Calculations on N on Se's site in free-standing monolayer 1T-HfSe2 with DFT-HSE06 (remark: depends on the cell's size; not checked against measurements) yield a formation energy when neutral (from N2 gas and solid Se) of 1.07 eV.
Calculations on CH on Se's site in free-standing monolayer 2H-WSe2 with rev-vdW-DF2 (remark: depends on the cell's size; not checked against measurements) yield a formation energy when neutral (from graphite, H2 gas and solid Se) of 1.93 eV.
With r2SCAN+rVV10, we obtain for monolayer penta-PdSe2 (free-standing) containing Cu_Pd (remark: not checked against measurements) a formation energy when neutral (from fcc Cu and fcc Pd) of 0.94 eV.
With DFT-HSE06, we obtain for Al adatom on free-standing monolayer h-BN (remark: not checked against measurements) a formation energy when neutral (from fcc Al) of 3.33 eV.
Calculations on C substituting for S in an isolated 2H-MoS2 monolayer biaxially stretched by 2% with DFT-HSE06 (remark: not checked against measurements) yield a formation energy when neutral (from graphite and α-S) of 3.95 eV.
Calculations on Ir on Pt's site beside a vacancy of S in free-standing monolayer 1T-PtS2 with rev-vdW-DF2 (remark: a lower bound, as the guest's own compounds aren't counted; not checked against measurements) yield a formation energy when neutral (Pt-rich, with Ir from fcc Ir) of 1.87 eV and a formation energy when neutral (S-rich, with Ir from fcc Ir) of 1.38 eV.
With r2SCAN+rVV10, we obtain for substitutional CN on the Te site in a freestanding 2H-MoTe2 monolayer (remark: a lower bound, as the guest's own compounds aren't counted; not checked against measurements) a formation energy when neutral (Mo-rich, with C from graphite and N from N2 gas) of 2.00 eV and a formation energy when neutral (Te-rich, with C from graphite and N from N2 gas) of 2.33 eV.
Calculations on Cl_Se in free-standing monolayer InSe with r2SCAN+rVV10 (remark: depends on the cell's size; a lower bound, as the guest's own compounds aren't counted; not checked against measurements) yield a formation energy when neutral (In-rich, with Cl from Cl2 gas) of -0.67 eV and a formation energy when neutral (Se-rich, with Cl from Cl2 gas) of 0.53 eV.
With r2SCAN+rVV10, we obtain for substitutional NO on the Se site in a freestanding 2H-MoSe2 monolayer (remark: the same atoms are lower as another defect; a lower bound, as the guest's own compounds aren't counted; not checked against measurements) a formation energy when neutral (Mo-rich, with N from N2 gas and O from O2 gas) of -0.04 eV and a formation energy when neutral (Se-rich, with N from N2 gas and O from O2 gas) of 0.99 eV.
Calculations on Y_Hf defect in a free-standing 1T-HfS2 monolayer with rev-vdW-DF2 (remark: depends on the cell's size; not checked against measurements) yield a formation energy when neutral (from hcp Y and hcp Hf) of 0.33 eV.
Calculations on S on Ga's site in free-standing monolayer GaS with DFT-HSE06 (remark: not checked against measurements) yield a formation energy when neutral (from α-S and solid Ga) of 3.39 eV, a formation energy when neutral (Ga-rich) of 4.94 eV and a formation energy when neutral (S-rich) of 1.84 eV.
Calculations on Br on S's site in free-standing monolayer 2H-WS2 with r2SCAN+rVV10 (remark: not checked against measurements) yield a formation energy when neutral (from solid Br and α-S) of 2.24 eV.
With r2SCAN+rVV10, we obtain for freestanding 1T-ZrSe2 monolayer with one F adatom (remark: depends on the cell's size; not checked against measurements) a formation energy when neutral (from F2 gas) of -2.27 eV.
With rev-vdW-DF2, we obtain for Zr_S defect in a free-standing 1T-ZrS2 monolayer (remark: depends on the cell's size; a carrier spreads over the cell; the same atoms are lower as another defect; not checked against measurements) a formation energy when neutral (from hcp Zr and α-S) of 3.70 eV, a formation energy when neutral (Zr-rich) of 1.35 eV and a formation energy when neutral (S-rich) of 8.40 eV.
With r2SCAN+rVV10, we obtain for S on Sn's site in free-standing monolayer 1T-SnS2 (remark: not checked against measurements) a formation energy when neutral (from α-S and α-Sn) of 3.40 eV, a formation energy when neutral (Sn-rich) of 4.09 eV and a formation energy when neutral (S-rich) of 2.02 eV.
With DFT-HSE06, we obtain for an adatom of Sn on free-standing monolayer SnO (remark: not checked against measurements) a formation energy when neutral (from α-Sn) of 1.77 eV, a formation energy when neutral (Sn-rich) of 1.77 eV and a formation energy when neutral (O-rich) of 4.12 eV.
Calculations on an adatom of H on free-standing monolayer phosphorene with r2SCAN+rVV10 (remark: not checked against measurements) yield a formation energy when neutral (from H2 gas) of 0.96 eV.